DFT results

We ran rVV10 on As at the Te position (site 5 of 6) in HfMo3Se2Te6 (P3m1) (1 in 24) and found that its DOS within ~0.4 eV of EF is 0.355 states/eV per atom.

When neutral antisite Co on the Pt sublattice in FeCo2Pt (P4/mmm) (32-atom cell) is calculated with r2SCAN meta-GGA, the DOS within ~0.4 eV of EF is 0.698 states/eV per atom, the DOS spin polarization near EF is -66.05 %, the net μ_spin per cell is 59.11 Bohr magnetons and the highest spin magnetic moment among all atomic sites is 3.192 Bohr magnetons.

When a neutral Hf vacancy in HfCoSi (P4/nmm) (24-atom cell) is calculated with DFT-LDA, the DOS within ~0.4 eV of EF is 0.701 states/eV per atom.

We ran r2SCAN meta-GGA on a neutral Am vacancy in americium dioxide (AmO2) (Fm-3m) (24-atom cell) (remark: doubtful) and found that its DOS within ~0.4 eV of EF is 0.455 states/eV per atom and its DOS spin polarization near EF is 100 %.

When S at the P position (4-fold site) in SrRh4P3 (P4/mmm) (1 in 12) is calculated with DFT (PBEsol), the DOS within ~0.4 eV of EF is 0.389 states/eV per atom.

When Mn at the Nb position (12-fold site) in Nb3B2 (P4/mbm) (8.33% Mn) is calculated with r2SCAN meta-GGA, the DOS within ~0.4 eV of EF is 0.326 states/eV per atom.

When a neutral In vacancy in ScIr2In (Fm-3m) (32-atom cell) is calculated with r2SCAN meta-GGA (remark: doubtful: the average over energy may be far from the value at the Fermi level itself, and can even change the other way), the DOS within ~0.4 eV of EF is 0.282 states/eV per atom.

We ran LAK on HfGa3 (Fmmm) and found that its DOS within ~0.4 eV of EF is 0.251 states/eV per atom.

When Na substituting for Sr in SrCa2Pt9 (R-3m) (1 in 4) is calculated with r2SCAN meta-GGA, the DOS within ~0.4 eV of EF is 0.532 states/eV per atom.

We ran r²SCAN+D3(BJ)+SOC on Au substituting for Pt in V6PtIn (Pm-3) (1 in 4) and found that its DOS within ~0.4 eV of EF is 1.186 states/eV per atom.

When a neutral native C interstitial in Si3CGe2 (Imm2) (30-atom cell) is calculated with GFN1-xTB (tight binding), the DOS within ~0.4 eV of EF is 0.147 states/eV per atom.

We ran r2SCAN meta-GGA on Co5Ge (Cmmm) and found that its DOS within ~0.4 eV of EF is 0.699 states/eV per atom, its DOS spin polarization near EF is -54.13 % and its highest spin magnetic moment among all atomic sites is 1.812 Bohr magnetons.

When Ti4CuAl3 (P4/mmm) is calculated with DFT (PBEsol), the DOS within ~0.4 eV of EF is 0.899 states/eV per atom.

When neutral antisite Nb on the As sublattice in TiNbCAs (P-3m1) (32-atom cell) is calculated with BEEF-vdW, the DOS within ~0.4 eV of EF is 0.391 states/eV per atom.

We ran r2SCAN meta-GGA on Zr7TaAu2C4As2 (Cm) (close pair) and found that its DOS within ~0.4 eV of EF is 0.481 states/eV per atom.

When Au substituting for Cu (4-fold site) in Ca2MgCu3As4 (P-4m2) (1 in 12) is calculated with DFT (PBEsol), the DOS within ~0.4 eV of EF is 0.144 states/eV per atom.

When VNbO4 (P-6m2) is calculated with r²SCAN+D3(BJ), the DOS within ~0.4 eV of EF is 0.441 states/eV per atom, the DOS spin polarization near EF is 4.22 % and the highest spin magnetic moment among all atomic sites is 1.053 Bohr magnetons.

When In substituting for Hf in Hf2Ge (I4/mcm) (1 in 16) is calculated with optB88-vdW, the DOS within ~0.4 eV of EF is 0.515 states/eV per atom.

When Cl at the S position (next to 3 Nb) in NbPtS4 (P-3m1) (1 in 16) is calculated with rVV10, the DOS within ~0.4 eV of EF is 0.351 states/eV per atom.

When In substituting for Sb in Hf3Ti7Ga3Sb3 (P-62m) (1 in 6) is calculated with DFT-LDA, the DOS within ~0.4 eV of EF is 0.815 states/eV per atom.

When Pb substituting for Pt in Pt3Bi2Se2 (I213) (1 in 12) is calculated with TM, the DOS within ~0.4 eV of EF is 0.327 states/eV per atom.

When BaMg2InGa (I4mm) is calculated with MS-PBEl, the DOS within ~0.4 eV of EF is 0.510 states/eV per atom.

We ran DFT-LDA on Y2Ni8SiGe (Immm) and found that its DOS within ~0.4 eV of EF is 0.660 states/eV per atom.

We ran r2SCAN meta-GGA on K at the Sr position in SrPtAs (I41md) (1 in 10) and found that its DOS within ~0.4 eV of EF is 0.425 states/eV per atom.